Calculated properties

crystal, system, functional, remark, result
isolated slab with 5 metal-atom layers built from bulk P21/c ZrO2 in the (111) orientation, "49 Å² surface cell, 2 O swapped for NH on each of the top and bottom faces", r2SCAN+rVV10, not checked against measurements, mean bond length of surface nitrogen with 4 cation neighbours 2.15 Å; mean Bader charge qB of μ_4-N at the surface -1.69 e; mean bond distance from surface NH2 to its 2 neighbouring cations 2.33 Å; mean QTAIM charge of surface NH2 with 2 nearest-neighbour cations -0.65 e; mean bond length of surface oxygen with 2 cation neighbours 2.02 Å; mean Bader charge qB of μ_2-O at the surface -1.29 e
a free-standing (0001) film of 2 cation layers cut from wurtzite (P63mc) GaN, "2×2 cell, with 3 × (OH⁻ added on the positive face and H⁺ added on the negative face) per 35 Å² cell", r2SCAN+rVV10, not checked against measurements, "mean bond distance from N to its 4 nearest-neighbor cations at the surface the polarization points toward 1.96 Å; mean Bader partial charge on nitrogen atoms bridging 4 cations at the face toward which the polarization points -1.60 e; d_avg(OH–cation) for 1-coordinate OH at the positive polar surface 1.84 Å; avg. Bader partial charge of OH (bound to 1 cation, positive polar surface) -0.66 e; ⟨d(M–OH)⟩ for μ_2-OH on the P+ face 2.00 Å; mean atoms-in-molecules (AIM) charge of OH shared by 2 cations on the positively poled face -0.63 e"